* H-passivated Ge(100)-2×1 surface made up of H–Ge–Ge–H dimers, those unreacted Ge-H bonds that were held in place (7 per cell) around the step Ge-H* + SiMe3(NMe2) → Ge-SiMe3* + HNMe2, computational cell 1.3 nm² in area: finite-field PBEsol (remark: not checked against measurements; each bond is taken as a local mode) summed IR stretch intensity (before the step, E ⊥ surface) 176 km/mol
* hydroxylated α-Al2O3(0001) with a bridging OH density of 15.3 nm⁻², those unreacted O-H bonds that were held in place (12 per cell) around the step O-H* + HfI4 → O-HfI3* + HI, computational cell 1.4 nm² in area: finite-field PBEsol (remark: not checked against measurements; each bond is taken as a local mode) summed IR stretch intensity (before the step, E ⊥ surface) 65 km/mol
* β-Si3N4(0001) with 6.0 NH2 and 6.0 NH per nm², those unreacted N-H bonds that were held in place (16 per cell) around the step N-H* + Hf(NMe2)4 → N-Hf(NMe2)3* + HNMe2, 1.5 nm² cell: finite-field PBEsol (remark: not checked against measurements; each bond is taken as a local mode) summed IR stretch intensity (before the step, E ⊥ surface) 191 km/mol